Calculated properties

TiSiO4 (Pmc21) was studied in DFT (r2SCAN), where its enthalpy of formation equals -3.04 eV atom⁻¹. Ga2InSb3 (Cmc21) was studied in PET-MAD-S 1.6 (machine-learned potential), where its enthalpy of formation equals -0.21 eV atom⁻¹. Within BEEF-vdW, VW3C4 (Pmm2) is found to have an enthalpy of formation of -0.16 eV atom⁻¹. CuKCs4O2Te (P4/mmm) was studied in DFT (LDA) (remark: doubtful: it includes the strain energy of another functional's geometry), where its enthalpy of formation equals -1.19 eV atom⁻¹. Within RPA@PBEsol, TiCo2Nb (Fm-3m) (remark: doubtful: it includes the strain energy of another functional's geometry) is found to have an enthalpy of formation of -0.16 eV atom⁻¹. Within MS1, Pt2Ta2Sr (I4/mmm) (remark: doubtful: it includes the strain energy of another functional's geometry) is found to have an enthalpy of formation of -0.36 eV atom⁻¹. Within PET-OMAD-S (machine-learned potential), TaRh (Pmma) is found to have an enthalpy of formation of -0.47 eV atom⁻¹. Within SOGGA, BiTeF (P63mc) is found to have an enthalpy of formation of -1.09 eV atom⁻¹. Within DFT (PBEsol), CdRb2O2 (I4/mmm) is found to have an enthalpy of formation of -1.11 eV atom⁻¹. PbSn2Si (C2) was studied in DFT (PBEsol), where its enthalpy of formation equals 0.19 eV atom⁻¹. Within MACE-MPA-0+D3(BJ) (machine-learned potential), Ca3SeO6 (R-3) is found to have an enthalpy of formation of -2.43 eV atom⁻¹. GaNi3Ba2 (Pmm2) was studied in BEEF-vdW, where its enthalpy of formation equals -0.15 eV atom⁻¹. Al4Ru3Fe (P4/mmm) was studied in SevenNet-0 (machine-learned potential), where its enthalpy of formation equals -0.64 eV atom⁻¹. Ru2GaP (P4/mmm) was studied in DFT (PBEsol), where its enthalpy of formation equals -0.45 eV atom⁻¹. Within vdW-DF-C09, Mo3VTi4C4 (R3m) (remark: doubtful: it includes the strain energy of another functional's geometry) is found to have an enthalpy of formation of -0.48 eV atom⁻¹. MoTi5N6 (P-62m) was studied in PET-OMat-S (machine-learned potential), where its enthalpy of formation equals -1.40 eV atom⁻¹. HgIrCu2 (P4/mmm) was studied in optB88-vdW (remark: doubtful: it includes the strain energy of another functional's geometry), where its enthalpy of formation equals 0.10 eV atom⁻¹. Within DFT (LDA), BaKI3 (Cmcm) (remark: doubtful: it includes the strain energy of another functional's geometry) is found to have an enthalpy of formation of -1.93 eV atom⁻¹. AlGaMgSe2Te2 (P1) was studied in SevenNet-0 (machine-learned potential), where its enthalpy of formation equals -0.73 eV atom⁻¹. Within DFT (PBEsol), Al3PAs2 (P63mc) is found to have an enthalpy of formation of -0.47 eV atom⁻¹. LaSi2 (P63mc) was studied in optB88-vdW, where its enthalpy of formation equals -0.46 eV atom⁻¹. Measurements on LaSi2 (I41/amd) find a formation enthalpy of -44.4 kcal/mol (298 K). Mg4Rh3Ir (R-3m) was studied in DFT (r2SCAN), where its enthalpy of formation equals -0.42 eV atom⁻¹. Within DFT (PBEsol), Cu3Mo (Pm-3m) (remark: not the ground state) is found to have an enthalpy of formation of 0.50 eV atom⁻¹. Within MS0, AlIrHfMg (F-43m) is found to have an enthalpy of formation of -0.54 eV atom⁻¹. Within optB86b-vdW, HgZn3Se4 (P-43m) is found to have an enthalpy of formation of -0.52 eV atom⁻¹. NbN2F4 (P-1) was studied in DFT (LDA) (remark: doubtful: it includes the strain energy of another functional's geometry), where its enthalpy of formation equals -2.08 eV atom⁻¹. Sn2NiBaGe (I4mm) was studied in hybrid DFT (HSE06), where its enthalpy of formation equals -0.48 eV atom⁻¹. Within DFT (PBEsol), NiLa2Si3 (Pmm2) is found to have an enthalpy of formation of -0.83 eV atom⁻¹. Within DFT (r2SCAN), GaIn3NAs3 (Amm2) is found to have an enthalpy of formation of -0.08 eV atom⁻¹. Ca2K3F7 (I4/mmm) was studied in rVV10 (remark: doubtful: it includes the strain energy of another functional's geometry), where its enthalpy of formation equals -3.47 eV atom⁻¹. IrRu3 (Pmm2) was studied in DFT (r2SCAN), where its enthalpy of formation equals -0.05 eV atom⁻¹. Within r2SCAN+SOC, Na3RbCs2As2 (R-3m) is found to have an enthalpy of formation of -0.44 eV atom⁻¹.